Computed values

formula; symmetry; functional; remark; formation energy [eV atom⁻¹]
BaAs2O4; R-3m; r²SCAN+D3(BJ); -; -1.61
InCu₂BSe₄; Ama2; WC; doubtful: it includes the strain energy of another functional's geometry; -0.21
GaRe₂C; P6̄m2; PBEsol; -; 0.13
Hg4SnSe2Te3; R3m; PET-OMAD-S (machine-learned potential); -; -0.13
Ti₂NbSiC₄; P3m1; HSE06; doubtful: it includes the strain energy of another functional's geometry; -0.15
Ca2LuRuO6; P4/mmm; PBEsol; -; -2.26
ZnAsP; C2; HSE06; doubtful: it includes the strain energy of another functional's geometry; 0.07
Sn₅Co₄Fe; P4/mmm; PBEsol; -; 0.10
V₂Si; I4/mcm; SG4; -; -0.53
AlW3; Immm; MACE-MPA-0 (machine-learned potential); -; 0.02
Al₄Ru₅Mn; P4/mmm; MACE-MPA-0 (machine-learned potential); -; -0.57
BiAu₅; P2/m; PBEsol; -; 0.05
HRhS2; Pmn21; rev-vdW-DF2; -; -0.42
GaCu₂Fe; P4/mmm; HSE06; doubtful: it includes the strain energy of another functional's geometry; 0.03
MgCu₂Cl₄; Ama2; BEEF-vdW; doubtful: this method may have relaxed the cell to another structure than the given one; -1.12
Ga4PAsSb2; I-42m; r2SCAN; -; -0.31
PdNa₂S₂; Cmc2₁; PBEsol; -; -0.86
cubic Pb2ScNbO6; Fm-3m; LAK; -; -2.58
Al₂Ga₂InP₅; C222₁; r2SCAN; -; -0.57
Ag₂Co₃Rh; Amm2; PET-OMat-S (machine-learned potential); -; 0.34
AlCu₇; I4/mmm; vdW-DF; doubtful: it includes the strain energy of another functional's geometry; -0.04
PtRu₃; Imm2; LDA; doubtful: it includes the strain energy of another functional's geometry; 0.07
VSCl; C2/m; r²SCAN-L; doubtful: it includes the strain energy of another functional's geometry; -1.24
Hf₂Sc₃N₄; R3̄m; HSE06; -; -1.78